bond-breaking step MoOCl<sub>4</sub>* → MoOCl<sub>3</sub>* + Cl* on silicon-precovered molybdenum (110), 10.7 Si nm⁻², surface cell area 1.12 nm² by harmonic transition-state theory on optB88-vdW//rev-vdW-DF2 (remark: the same calculation in rev-vdW-DF2 missed its lab check on clean surfaces' barriers; the surface itself rearranges; an adsorbed state may be short-lived; it may split as it lands; a ligand has nearly left the adsorbed molecule; may be too fast, as any rise to the separated fragments isn't counted) → decadic logarithm of the forward rate coefficient in s⁻¹ at 200 °C 9.0, decadic logarithm of the forward rate coefficient in s⁻¹ at 300 °C 9.5, decadic logarithm of the forward rate coefficient in s⁻¹ at 400 °C 9.9
reaction Ru(tmm)* → Ru(CH2C(CH)CH2)* + H* on Ru(10-15), tmm: trimethylenemethane by harmonic transition-state theory on optB88-vdW//rev-vdW-DF2 (remark: the same calculation in rev-vdW-DF2 missed its lab check on barriers) → decadic logarithm of the forward rate coefficient in s⁻¹ at 200 °C 6.0, decadic logarithm of the forward rate coefficient in s⁻¹ at 300 °C 7.2, decadic logarithm of the forward rate coefficient in s⁻¹ at 400 °C 8.0, log10 of the reverse rate constant in s⁻¹ at 300 °C, per site at unit coverages 5.8
reaction Al(N(CH3)2)2(acac)* → Al(N(CH3)2)(acac)* + N(CH3)2* on Al-terminated θ-CuAl2(001), acac: acetylacetonate by harmonic transition-state theory on RPBE//rev-vdW-DF2 → decadic logarithm of the forward rate coefficient in s⁻¹ at 200 °C 7.0, decadic logarithm of the forward rate coefficient in s⁻¹ at 300 °C 8.1, decadic logarithm of the forward rate coefficient in s⁻¹ at 400 °C 9.0, log10 of the reverse rate constant in s⁻¹ at 300 °C, per site at unit coverages 6.9, log₁₀ of the surface reaction probability per collision from the gas phase at 300 °C -7.8
*N(CH<sub>3</sub>)<sub>3</sub> → *CH<sub>3</sub>N(CH<sub>2</sub>)CH<sub>3</sub> + *H over Rh(111) by harmonic transition-state theory on RPBE//rev-vdW-DF2 → decadic logarithm of the forward rate coefficient in s⁻¹ at 200 °C 5.2, decadic logarithm of the forward rate coefficient in s⁻¹ at 300 °C 6.6, decadic logarithm of the forward rate coefficient in s⁻¹ at 400 °C 7.5, log10 of the reverse rate constant in s⁻¹ at 300 °C, per site at unit coverages 5.7, log₁₀ of the surface reaction probability per collision from the gas phase at 300 °C -10.1
decomposition of chemisorbed or physisorbed AlClI<sub>3</sub> to surface-bound AlI<sub>3</sub> and Cl on Al/Co-terminated CoAl(110) by harmonic transition-state theory on RPBE//rev-vdW-DF2 (remark: a lower path, on which other bonds change too, may exist; the saddle is mainly another motion than the bond's breaking) → decadic logarithm of the forward rate coefficient in s⁻¹ at 200 °C 6.8, decadic logarithm of the forward rate coefficient in s⁻¹ at 300 °C 7.8, decadic logarithm of the forward rate coefficient in s⁻¹ at 400 °C 8.4
the reaction SiH2Cl* → SiHCl* + H* on Si-terminated hexagonal MoSi2(10-11) by harmonic transition-state theory on r2SCAN+rVV10//rev-vdW-DF2 (remark: the same calculation in rev-vdW-DF2 missed its lab check on barriers; a pose with a barely broken bond is lower; no saddle, as the path falls straight to the products) → decadic logarithm of the forward rate coefficient in s⁻¹ at 200 °C 13.0, decadic logarithm of the forward rate coefficient in s⁻¹ at 300 °C 13.1, decadic logarithm of the forward rate coefficient in s⁻¹ at 400 °C 13.1
elementary step Co(CH<sub>2</sub>CHCH)* + * → Co* + CH<sub>2</sub>CHCH* on CoSi(100) (Co/Si termination) by harmonic transition-state theory on r2SCAN+rVV10//rev-vdW-DF2 (remark: the same calculation in rev-vdW-DF2 missed its lab check on barriers; the energy of spin polarization is rev-vdW-DF2's; may be too high, as its change with spin is borrowed; the slab's lower magnetic state isn't used) → decadic logarithm of the forward rate coefficient in s⁻¹ at 200 °C -3.9, decadic logarithm of the forward rate coefficient in s⁻¹ at 300 °C -1.0, decadic logarithm of the forward rate coefficient in s⁻¹ at 400 °C 1.0, log10 of the reverse rate constant in s⁻¹ at 300 °C, per site at unit coverages 5.0
*CH<sub>2</sub> → *CH + *H over Cu(111) by harmonic transition-state theory on r2SCAN+rVV10//rev-vdW-DF2 (remark: the same calculation in rev-vdW-DF2 missed its lab check on barriers) → decadic logarithm of the forward rate coefficient in s⁻¹ at 200 °C 3.6, decadic logarithm of the forward rate coefficient in s⁻¹ at 300 °C 5.2, decadic logarithm of the forward rate coefficient in s⁻¹ at 400 °C 6.3, log10 of the reverse rate constant in s⁻¹ at 300 °C, per site at unit coverages 8.3
decomposition of C<sub>2</sub>H<sub>4</sub>* into 2 CH<sub>2</sub>* over the Ru/Si-terminated (110) surface of RuSi in the CsCl structure by harmonic transition-state theory on optB88-vdW//rev-vdW-DF2 (remark: the same calculation in rev-vdW-DF2 missed its lab check on barriers) → decadic logarithm of the forward rate coefficient in s⁻¹ at 200 °C -7.8, decadic logarithm of the forward rate coefficient in s⁻¹ at 300 °C -4.2, decadic logarithm of the forward rate coefficient in s⁻¹ at 400 °C -1.7, log10 of the reverse rate constant in s⁻¹ at 300 °C, per site at unit coverages 5.9, log₁₀ of the surface reaction probability per collision from the gas phase at 300 °C -13.1
H atom transfer from adsorbed CH<sub>2</sub>CH to the Al-terminated RuAl(100) surface, leaving CH<sub>2</sub>C* by harmonic transition-state theory on optB88-vdW//rev-vdW-DF2 (remark: the same calculation in rev-vdW-DF2 missed its lab check on barriers) → decadic logarithm of the forward rate coefficient in s⁻¹ at 200 °C 1.7, decadic logarithm of the forward rate coefficient in s⁻¹ at 300 °C 3.4, decadic logarithm of the forward rate coefficient in s⁻¹ at 400 °C 4.7, log10 of the reverse rate constant in s⁻¹ at 300 °C, per site at unit coverages 10.1
the reaction CCHCH2CCCH2CH2CO* → CCHCHCCCH2CH2CO* + H* on Ir(211) by harmonic transition-state theory on RPBE//rev-vdW-DF2 → decadic logarithm of the forward rate coefficient in s⁻¹ at 200 °C 5.0, decadic logarithm of the forward rate coefficient in s⁻¹ at 300 °C 6.3, decadic logarithm of the forward rate coefficient in s⁻¹ at 400 °C 7.3, log10 of the reverse rate constant in s⁻¹ at 300 °C, per site at unit coverages -0.9
Mo(NH<sub>3</sub>)I* → Mo(NH<sub>2</sub>)I* + H* on the Mo/N-terminated β-Mo<sub>2</sub>N(001) surface by harmonic transition-state theory on rev-vdW-DF2 (remark: this method missed its lab check on barriers) → decadic logarithm of the forward rate coefficient in s⁻¹ at 200 °C 5.1, decadic logarithm of the forward rate coefficient in s⁻¹ at 300 °C 6.3, decadic logarithm of the forward rate coefficient in s⁻¹ at 400 °C 7.1